Formula & System & Theory & Phonon thermal conductivity κph in the direction where it is highest, from the Boltzmann equation with r2SCAN at room temperature [W/(m K)] & Isotopically pure average lattice thermal conductivity at room temperature (r2SCAN, BTE) [W/(m K)] & Proportion of heat-carrying phonon scattering due to four-phonon interactions in an r2SCAN BTE calculation at room temperature [%] & Mean free path above which phonons carry half of the heat at room temperature (Boltzmann transport, r²SCAN) [nm] & aa component of the lattice thermal conductivity tensor at room temperature (BTE with r2SCAN force constants) [W/(m K)] & Lattice contribution to the thermal conductivity along b at room temperature (Boltzmann transport, r2SCAN meta-GGA) [W/(m K)] \\
\hline
kesterite ZnCu2SiTe4 & temperature: 300 & r2SCAN meta-GGA & 7.83 & 7.96 & 13.8 & 128.1 & 7.83 & 7.83 \\